Simulation summary

crystal & space group & case & method & remark & result & experiment \\
\hline
iron(II) sulfide & No. 129 & +2% strain along the [100] axis, no transverse cell relaxation & r2SCAN+D3(BJ) & without LO-TO splitting & maximum zone-center phonon frequency (no LO-TO splitting) 419 cm-1 & - \\
Ga5N2As2Sb & No. 160 & - & PBEsol & - & volume 18.9 Å³/atom & - \\
Si2STeSe2 & No. 8 & - & r2SCAN+rVV10 & - & enthalpy of formation -0.44 eV per atom & - \\
ordered PbSe0.5Te0.5 & No. 129 & (001) biaxial strain, ε∥ = +2.4%, ε⊥ = 0 & PET-OMat-S (machine-learned potential) & - & E_strained − E_unstrained 11.99 meV/atom; average in-plane normal stress (+ tensile, − compressive) 2.258 GPa & - \\
CuCd2GaSe4 & I-4 & - & HSE12s & - & min. optical phonon freq. at Γ (imag. as negative) 53.38 cm-1 & - \\
MnFeZn4 & P4/mmm & +1.6% uniaxial strain along [100] & LDA & - & average DOS within approximately ±0.2 eV of the Fermi level 0.571 states/eV per atom; spin polarization P close to the Fermi level -25.09 %; maximum site-projected spin moment 2.778 Bohr magnetons & - \\
NaZnSeH & No. 166 & ε_biax = -1.5% in the (11-20) plane & r2SCAN & without LO-TO splitting & maximum zone-center phonon frequency (no LO-TO splitting) 1700 cm-1 & - \\
CoAgTe4 & P2/m & at 1 GPa & SevenNet-l3i5 (machine-learned potential) & without LO-TO splitting & maximum zone-center phonon frequency (no LO-TO splitting) 231 cm-1 & - \\
chalcopyrite cadmium germanium phosphide & - & -1.5% [001] uniaxial strain & PBEsol & - & computed VBM–CBM gap 0.82 eV & unstrained CdGeP2 (chalcopyrite, I-42d): band gap = 1.8 eV (298 K) \\
AgCuGa2O4 & No. 187 & under an applied pressure of 1.5 GPa & PBEsol & - & volume 11.3 Å³/atom & - \\
Cu2HgSiSTe2Se & No. 8 & shear strain of +3.6% between the [001] and [010] directions & WC & - & E_strained − E_unstrained 2.280 meV/atom; shear stress σs 0.827 GPa & - \\
MoW3Te8 & P-6m2 & - & r2SCAN+rVV10 & - & enthalpy of formation -0.11 eV per atom & - \\
VCo & No. 11 & - & HSE06 & without LO-TO splitting & maximum zone-center phonon frequency (no LO-TO splitting) 323 cm-1 & - \\
SnSeS4 & No. 10 & - & rVV10 & - & bulk elastic modulus 36 GPa & - \\
ZnPt2In & Pmm2 & - & r2SCAN & - & volume 16.0 Å³/atom & - \\
KAgSe & No. 129 & shear strain of +3.6% between the [001] and [110] directions & vdW-DF-cx & - & computed VBM–CBM gap 0.45 eV & - \\
ordered NbAs0.25P0.75 & No. 5 & (001) biaxial strain, ε∥ = +1.5%, ε⊥ = 0 & PET-OMat-S (machine-learned potential) & without LO-TO splitting & maximum zone-center phonon frequency (no LO-TO splitting) 361 cm-1 & - \\
KNaMg2Bi2 & No. 99 & - & PBEsol & - & min. optical phonon freq. at Γ (imag. as negative) 53.42 cm-1; κl,avg (300 K) 1.327 W/(m·K); lattice thermal conductivity κ⊥ (normal to c) at 300 K 1.744 W/(m·K); lattice thermal conductivity κL along c at 300 K 0.494 W/(m·K); average κL at 300 K (isotopically pure) 1.353 W/(m·K) & - \\
V6Mo3ZnW2 & No. 71 & - & MACE-MPA-0 (machine-learned potential) & - & bulk elastic modulus 238 GPa & - \\
W2OF8 & No. 12 & - & r2SCAN+rVV10 & - & lattice parameter b 8.688 Å; length of lattice vector c 6.522 Å; crystal density 5.343 g/cm3; nearest-neighbor distance averaged over all atoms 1.881 Å; interaxial angle β in the conventional cell 90.86 deg; average nearest-neighbor distance around W (CN = 6) 1.920 Å & - \\
TaNi2 & P6/mmm & - & r2SCAN+rVV10 & - & enthalpy of formation -0.13 eV per atom & - \\
Pb2HgSSe2 & No. 156 & - & HISS+SOC & - & computed VBM–CBM gap 1.23 eV & - \\
Pb3SnS4 & R-3m & -1.2% biaxial strain in the (0001) plane & r2SCAN & - & computed minimum direct energy gap 0.288 eV & - \\
Pt2NiZn & No. 65 & - & HSE06 & without LO-TO splitting & maximum zone-center phonon frequency (no LO-TO splitting) 245 cm-1 & - \\
AlGa3S2Te4 & No. 1 & - & PBEsol & - & enthalpy of formation -0.44 eV per atom & - \\
dititanium nitride & No. 164 & - & PBEsol & without LO-TO splitting & maximum zone-center phonon frequency (no LO-TO splitting) 593 cm-1 & - \\
SrCaAuP & F-43m & - & MACE-MPA-0 (machine-learned potential) & - & min. optical phonon freq. at Γ (imag. as negative) 84.13 cm-1 & - \\
Cd4MgZnSe5Te & No. 8 & - & PBEsol & - & hole conductivity effective mass (directional harmonic mean) 0.242 m0; G_Hill 15.67 GPa; Young's modulus E in the Hill approximation 42.58 GPa; highest Γ-point phonon frequency of the simulation cell 289.7 cm-1; ΔH_mix relative to Cd4Zn2Se5Te (Cm) and Cd4Mg2Se5Te (Cm) 9.824 meV/atom; ν (Hill average) 0.358 & - \\
TiZr2Zn3 & No. 123 & - & PBEsol & - & volume 16.8 Å³/atom & - \\
B1 magnesium oxide & - & - & PBEsol & - & computed VBM–CBM gap 4.65 eV & band gap = 7.8 eV (magnesia) \\
ScSb3STe5 & No. 160 & - & r2SCAN+rVV10 & - & enthalpy of formation -0.47 eV per atom & - \\
chlorogermane & No. 36 & - & LDA & - & computed minimum direct energy gap 4.206 eV & - \\